Simulation summary

TaW5Mo4 in P4/mmm, neutral W vacancy (site 2 of 3), 40-atom cell, from the pure elements by MACE-MPA-0 (machine-learned potential) => energy of formation 3.1 eV
La2Ni3Ga2 in P21/m, neutral Ni-on-Ga antisite, 28-atom cell, from the pure elements by optPBE-vdW (remark: doubtful: it includes the strain energy of another functional's geometry) => energy of formation 0.7 eV
Pb3SSeTe in P3m1, neutral Pb-on-Te antisite (site 1 of 2), 36-atom cell, from the pure elements by r2SCAN => energy of formation 2.6 eV
Mo₃VSe₄Te₄ in P3m1, no. 156, neutral missing molybdenum atom (site 1 of 3), 36-atom supercell, referenced to the pure elements by r2SCAN+rVV10 => energy of formation 4.1 eV
Mo₅RuAl₂ in P-4m2, no. 115, neutral aluminum-on-molybdenum antisite defect (site 1 of 2), 32-atom supercell, referenced to the pure elements by r2SCAN => energy of formation -0.3 eV
TiSnTaS₆ in Cm, no. 8, neutral interstitial tin, 27-atom supercell, referenced to the pure elements by r2SCAN (remark: doubtful: it includes the strain energy of another functional's geometry) => energy of formation 1.3 eV
K₄BeAs₂ in R-3m, no. 166, neutral missing beryllium atom, 49-atom supercell, referenced to the pure elements by HSE06 (remark: doubtful: it includes the strain energy of another functional's geometry) => energy of formation 1.4 eV
MgY2Ag5 in I4/mmm, neutral Ag vacancy (next to 8 Ag, 2 Mg and 4 Y), 32-atom cell, from the pure elements by SevenNet-l3i5 (machine-learned potential) => energy of formation 0.9 eV
TiMoCN in P-3m1, no. 164, neutral missing titanium atom (next to 6 N), 32-atom supercell, referenced to the pure elements by HSE06 (remark: doubtful: it includes the strain energy of another functional's geometry) => energy of formation 2.6 eV
Y4RuPt3 in P4/mmm, neutral Ru-on-Y antisite (14-fold site), 32-atom cell, from the pure elements by r2SCAN => energy of formation 3.8 eV
Pt2Te3 in R-3c, neutral Te interstitial, 30-atom cell, Te-rich by PBEsol => energy of formation 2.0 eV
ordered Sc₀.₁₂₅In₀.₇₅Ga₀.₁₂₅N in Pm, no. 6, neutral missing indium atom (site 5 of 6), 32-atom supercell, referenced to the pure elements by r2SCAN+D3(BJ) (remark: doubtful: it includes the strain energy of another functional's geometry) => energy of formation 6.7 eV
BaCa3Al8 in P3m1, neutral Ca-on-Al antisite (site 2 of 4), 36-atom cell, from the pure elements by r2SCAN => energy of formation 0.8 eV
Ba₂IrO₆ in P6₃mc, no. 186, neutral missing barium atom (site 1 of 2), 54-atom supercell, referenced to the pure elements by BLYP (remark: doubtful: it includes the strain energy of another functional's geometry) => energy of formation 8.7 eV
HfPtS₂Se₂ in P-3m1, no. 164, neutral hafnium-on-platinum antisite defect, 24-atom supercell, referenced to the pure elements by rev-vdW-DF2 => energy of formation -2.3 eV
NiSe2, neutral Se vacancy in a sheet, 36-atom cell, Se-rich by r2SCAN => energy of formation 0.9 eV
Y₈SiSe₃S₄ in R-3m, no. 166, neutral missing sulfur atom (site 2 of 2), 32-atom supercell, referenced to the pure elements by HSE06 (remark: doubtful: it includes the strain energy of another functional's geometry) => energy of formation 4.7 eV
SnSi₆ in C2/m, no. 12, neutral interstitial lithium atom, 42-atom host supercell, Sn-rich regime by MACE-MPA-0 (machine-learned potential) => energy of formation 0.0 eV
Hf₃Rh₂NiGa₃ in P31m, no. 157, neutral missing rhodium atom, 27-atom supercell, referenced to the pure elements by PET-MAD-S 1.6 (machine-learned potential) => energy of formation 2.5 eV
Hf₄TaSe₁₀ in P-3m1, no. 164, neutral missing selenium atom (site 2 of 5), 45-atom supercell, referenced to the pure elements by r2SCAN+D3(BJ) => energy of formation 4.1 eV
Sr₂Pd₄As₃ in C2, no. 5, neutral interstitial boron atom, 36-atom supercell, referenced to the pure elements by HSE06 (remark: doubtful: it includes the strain energy of another functional's geometry) => energy of formation 0.9 eV
Hf2RuGe2 in P4/mbm, neutral Hf vacancy, 30-atom cell, from the pure elements by r2SCAN => energy of formation 2.9 eV
Nb₂CuCS₂ in P3m1, no. 156, neutral copper-on-sulfur antisite defect (6-fold site), 24-atom supercell, referenced to the pure elements by TM (remark: doubtful: it includes the strain energy of another functional's geometry) => energy of formation 3.1 eV
Sn₂BiSbSe₅ in Cm, no. 8, neutral tin-on-bismuth antisite defect, 36-atom supercell, referenced to the pure elements by AM05 (remark: doubtful: it includes the strain energy of another functional's geometry) => energy of formation -0.1 eV